Compound  Space group  Case  Theory  Remark  Result
ZrCd  #129  r2SCAN-relaxed structure  PBEsol + Boltzmann transport with a constant mean free path  the same calculation in r2SCAN missed its lab check  apparent carrier density from the size of the mean Hall coefficient at 295 K 2.49 ×10²² cm⁻³; Hall mobility at 295 K per nm of mean free path 1.90 cm²/(V s)
oxygen vacancy with 2 incorporated hydrogen atoms near the interface of amorphous HfO2 on amorphous InGaZnO4  -  z = 5.7 Å into amorphous HfO2, with z = 0 at interface 1  r2SCAN  one site in one model; a lower structure may be missing; not checked against measurements  binding energy (positive if bound) relative to 2 free H atoms (charge +2 before and after) 4.65 eV
elementary step RhCl(PF3)2* → Rh(PF3)2* + Cl* on NH-covered Rh(111) with 3.8 preadsorbed NH per nm²  -  1.57 nm² of surface per periodic cell  rev-vdW-DF2  this method missed its lab check on clean surfaces' barriers; it may split as it lands  activation barrier from the adsorbed reactant 0.41 eV
alpha-Al2O3  #167  F(O), q = -1, F relaxed off-site to a vacancy–interstitial-like geometry, no electron–phonon scattering, defect density 1e20 cm⁻³, isotropic average  PBEsol (partly with r2SCAN force constants) + T-matrix and Boltzmann transport  the same calculation in r2SCAN missed its lab check on dopants that give free carriers  lattice thermal conductivity at 300 K (with only the defect's mass change) 36.4 W/(m K)
amorphous multicomponent oxide with In, Ga and Zn cations in a mole ratio of 1:3:2  -  In atom (with a share of the trapped electrons; neighbours O at 2.09, 2.17, 2.25 and 2.40 Å; nearest metal Zn at 2.67 Å; 3.27 Å from the defect) at interstitial H (charge -1; as a hydroxyl; nearest metals Ga at 2.4 Å, Zn at 2.6 Å, In at 2.9 Å, Zn at 3.0 Å and Zn at 3.0 Å)  LAK on r2SCAN geometries  such values missed their lab check, which had only other elements; a learned potential made the glass; metals trap two of the electrons, and in HSE06 such forms are almost never as stable as charge +1; includes a lasting rearrangement of the glass; the sign means little, as η is near 1  quadrupole coupling C_Q of ¹¹⁵In -202 MHz; field-gradient asymmetry η 0.90
gaseous In(iPr-fmd)2  -  name: bis(N,N'-diisopropylformamidinato)indium  ωB97M-V//ωB97X-D3(BJ)  -  In 5p share of the orbital emptied by vertical ionization 34 %; In 5s share of the orbital emptied by vertical ionization 34 %; N 2p share of the orbital emptied by vertical ionization 18 %; H 1s share of the orbital emptied by vertical ionization 4 %; root-mean-square radius of the orbital emptied by vertical ionization 2.1 Å
Si(100)-(2×1), with one OH and one H on each dimer, and every OH on the same side of the row  -  inhibitor layer of aniline (bound by aniline → C6H6N* + H*, opening a bond of the surface), 1.18 nm² cell  optB88-vdW//r2SCAN+rVV10  r2SCAN+rVV10 missed its lab check on layers' densities and losses; this layer may not form  saturation coverage (until sites run out or further molecules gain over 0.5 eV less than the first) 2.5 molecules per nm²
AB-type thermal ALD process for Ru on Ru(0001) (A = Ru(MeCp)2, B = H2O)  -  doses: 10 Pa for 2 s then 100 Pa for 10 s, with 5 s purges  a mean-field microkinetic model on optB88-vdW//rev-vdW-DF2 (worse than guessing on published processes)  this model missed its lab check; the model has no sink for the precursor's carbon, so any that stays limits growth  lowest temperature of the ALD window (scanned from 50 to 400 °C) 350 °C
thermal ALD of CoSi2 on its own Si-terminated (111) facet with Co(iPr2DAD)2 in the first half-cycle and SiH2Cl2 in the second  -  doses: 10 Pa for 2 s then 100 Pa for 10 s, with 5 s purges, iPr-dad: 1,4-diisopropyl-1,4-diazabutadiene  a mean-field microkinetic model on RPBE//rev-vdW-DF2 (worse than guessing on published processes)  this model missed its lab check; growth from the precursor alone may be false; the model has no sink for the precursor's carbon, so any that stays limits growth; some by-products' volatility is assumed; no growth of CoSi2; that may be false, as this functional puts deposition too far uphill  net Co growth per cycle (400 °C) 0.00 atoms/nm²; net Si growth per cycle (400 °C) 0.00 atoms/nm²
TiN  -  Mo(Ti)  RPBE  not checked against measurements  isotropic principal value of the elastic dipole (positive if it expands the crystal) 1.6 eV
interstitial hydrogen in amorphous gallium zinc oxide (Ga:Zn = 1:5)  -  N = 150 atoms, sample 4  HSE06 (relaxed in HSE06)  a learned potential made the glass; the activation energy is too high, to judge by measurements  long-range migration barrier from the deepest site (charge +1) 1.03 eV
GaN:S (P6₃mc) with [S] = 6.1×10²⁰ cm⁻³ (1.39% of N sites)  -  periodic charge-neutral doping, pristine r2SCAN lattice constants  r2SCAN  not checked against measurements  change from spin-orbit coupling in the Fermi level's depth in the band (undoped host with as many electrons in rigid bands) 0.000 eV
wurtzite Al0.75Sc0.25N with Gd on 12.5% of the cation sites  -  stress-free, one quasi-random Al30Sc12Gd6N48 cell  r2SCAN+rVV10  -  longitudinal sound speed along c at open circuit 7.80 km/s
clean RuAl(110)  -  Co atom (bonded to 5 C and Co, and to 2 Al and Ru of the surface) of intact adsorbed dicobalt hexacarbonyl tert-butylacetylene, surface coverage 1.00 nm⁻²  PBEsol ΔSCF on r2SCAN+rVV10 geometries  its lab check passed, but had no case like this; its calibration, in a metal, may not carry over; at best metastable, as a reacted form is lower; less sure for a transition metal in a compound  core-level Co 2p3/2 binding energy (from the Fermi level, calibrated to one measured line) 779.16 eV
polar orthorhombic (Pca21) HfO2 with Ba on 3.12% of the cation sites and compensating vacancies on 1.56% of the O sites  -  stress-free, one quasi-random Hf31BaO63 cell, uniform polarization reversal through the tetragonal structure  r2SCAN  not checked against measurements  switching barrier 81.6 meV per formula unit; energy of the reversed state relative to the start, with the dopants left in place 50.0 meV per formula unit; spontaneous polarization (half the charge switched along c) 46.7 μC/cm²
CaCu4In  #216  J ⟂ [1-10] within the (110) surface plane, single crystal, Fuchs-Sondheimer-type diffuse surfaces with p = 0  r2SCAN + a Boltzmann size-effect model  not checked against measurements; its bulk resistivity comes from a calculation that missed its lab check  thin-film resistivity at 295 K (5 nm thick) 27.6 μΩ cm; thin-film resistivity at 295 K (10 nm thick) 20.8 μΩ cm; thin-film resistivity at 295 K (20 nm thick) 17.3 μΩ cm
dissociative electron attachment to gas-phase SiH2(vinyl) yielding C2H3⁻ and neutral SiH2  -  -  ωB97M-V//ωB97X-D3(BJ)  not checked against measurements  thermochemical threshold energy at 0 K 2.39 eV
free-standing (100) slab of nonpolar orthorhombic (Pbcn) HfO2 with 6 cation layers  -  reference cell for hkl: 4.9 × 5.7 × 5.2 Å, adsorbate loading per face: 1 HF per 30 Å²  HSE06 on r2SCAN+rVV10 geometries  not checked against measurements; sensitive to the arrangement of H; the k-mesh can miss a band edge  electron affinity (from the bulk band edge, mean of both faces) 2.67 eV
β-Ga2O3  #12  (H(i) + Li(Ga)) complex, charge -1, at a 4-fold site of Ga, Cs symmetry, local vibrational mode: the 2nd highest of 2, a bend or wag of H across its bond to O  PBEsol at r2SCAN's lattice  may lie within the host's longitudinal optical band  harmonic wavenumber 810 cm-1
rock-salt GaN co-doped with 4.17 at.% Ca and 2.08 at.% Nb (cation basis)  -  zero stress, one Ga45Ca2NbN48 special quasirandom structure (SQS)  r2SCAN  the same calculation in r2SCAN+rVV10 missed its lab check  energy relative to the wurtzite phase 824.4 meV per formula unit
AlH(N(CH3)2) adsorbed on Al-terminated Al3Ta(110)  -  -  RPBE//rev-vdW-DF2  the same calculation in rev-vdW-DF2 missed its lab check  formation energy (against Al(s), CH4(g), NH3(g) and H2(g)) 1.68 eV
the gas-phase dissociation SbS⁺ → Sb + S⁺  -  -  ωB97M-V//ωB97X-D3(BJ)  not checked against measurements  dissociation energy at 0 K 6.25 eV
(0001) surface of β-Si3N4 bearing 6.0 NH2 and 6.0 NH per square nanometer  -  band of the rock of NH2 bonded to Si (one mode per cell) at the reacting site before the step N-H* + SiH3(NiPr2) → N-SiH3* + HNiPr2, cell covering 1.5 square nanometres  r2SCAN+rVV10  such values missed their lab check in r2SCAN+rVV10; less sure, as it couples to atoms that were held  harmonic wavenumber 853 cm-1; harmonic wavenumber with D in place of H 646 cm-1
the aqueous conversion of [Bi(C4H4O6)(H2O)5]⁺ (distorted pentagonal bipyramidal, singlet, ligand bound by 1 alcohol O and 1 carboxyl O, protonated at alcohol O and carboxyl O) to [Bi(C4H4O6)(H2O)4]⁺ (octahedral, singlet, ligand bound by 1 alcohol O and 1 carboxyl O, protonated at alcohol O and carboxyl O)  -  balanced by liquid water; ligand, in any protonation state: L-tartrate  ωB97M-V/SMD//B3LYP-D4 with no outer waters  not checked against measurements  standard Gibbs energy change at 25 °C -0.3 kJ/mol
a 5-atom In cluster on graphene  -  lowest form found, unreacted with the surface  r2SCAN+rVV10  this method missed its lab check  binding energy per atom against isolated adatoms (positive if bound) 0.69 eV; energy to detach one atom as an isolated adatom 1.05 eV; binding energy per atom against free atoms (positive if bound) 1.56 eV; energy to split into adsorbed clusters of 3 and 2 atoms 1.92 eV
gas-phase dissociative electron attachment e⁻ + dmap → CH2NMe2⁻ + MeCHO  -  parent molecule: 1-dimethylamino-2-propoxyl radical  r2SCAN-D4//ωB97X-D3(BJ)  not checked against measurements  thermochemical threshold energy at 0 K 0.59 eV
Si dangling bond (backed by three C) with added SH near the interface of SiO2 on the polar faces of 4H-SiC  -  4H-SiC(0001) Si-face/SiO2, interface no. 1, 0.8 Å on the semiconductor side  HISS  one site in one model; a lower structure may be missing; the passivant also bonds to other atoms; the same calculation in HSE06 missed its lab check  transition level above valence band of 4H-SiC (+1/0) 0.49 eV
interstitial F at the metastable form of the coincidence interface of Al3Sc(111) with N-terminated wurtzite AlN(000-1)  -  areal solute density 1/1.16 nm⁻², commensurate 4:13 surface cells, θ = 13.9°, ε(AlN) = 3.2%, 3.2%  r2SCAN  this method missed its lab check; an idealized interface, with no sites tried inside the AlN; the clean interface may be only metastable; the conductor would break within itself first; the fracture surfaces are metastable; includes a transfer of charge that parted faces wouldn't have  Rice-Wang change in the work of separation per solute atom (negative if embrittling) (solute on the AlN fracture surface) 2.27 eV; change in the work of separation per area (solute on the AlN fracture surface) 0.31 J/m²
non-crystalline InGaZnO4 bearing 6.9 surface OH groups per nm²  -  reaction O-InMe(dmp)* + H2O → O-In(OH)(dmp)* + CH4 (co-reactant's ligand exchange; following O-H* + InMe2(dmp) → O-InMe(dmp)* + CH4; the grafted In is bonded to two O of the surface; dmp = 3-dimethylaminopropyl), calculated in a cell of 1.16 square nanometers  r2SCAN+rVV10  one patch of a glass that a learned potential made; charges from the smooth valence density  Bader charge of the reacting In atom at the transition state 1.68 e; Bader charge of the reacting C atom at the transition state -0.31 e; Bader charge of the reacting O atom at the transition state -1.29 e; Bader charge of the reacting H atom at the transition state 0.48 e
gaseous Al(iBu)2  -  name: diisobutylaluminium  ωB97M-V//ωB97X-D3(BJ)  not checked against measurements  vertical ionization energy 6.47 eV; vertical electron affinity 0.67 eV; adiabatic electron affinity 1.13 eV; anion vertical detachment energy 1.36 eV
isolated neutral La–W atom pair  -  lowest-energy electronic solution found, vs. two non-interacting atoms  scalar-relativistic LDA  not checked against measurements; lacks spin-orbit coupling, which matters here  interaction energy (1.8 Å apart) 0.646 eV; interaction energy (2 Å apart) -4.032 eV; interaction energy (2.2 Å apart) -5.164 eV
amorphous multicomponent oxide with In, Ga and Zn cations in a mole ratio of 1:4:1  -  H atom (of a hydroxyl; nearest O at 1.008 and 1.58 Å; its O has Ga at 1.87 Å (which has 4 O), Ga at 2.11 Å (6 O), Ga at 2.22 Å (5 O)) at an O vacancy holding two H (charge +2; as one H on metal and a hydroxyl; the missing O was bonded to 1 In and 2 Ga; nearest metals Ga at 1.6 Å, Ga at 2.0 Å, In at 2.6 Å, Ga at 3.2 Å and Ga at 3.3 Å)  LAK on r2SCAN geometries  such values missed their lab check, which had only other elements; a learned potential made the glass  quadrupole coupling C_Q of ²H 0.169 MHz; field-gradient asymmetry η 0.08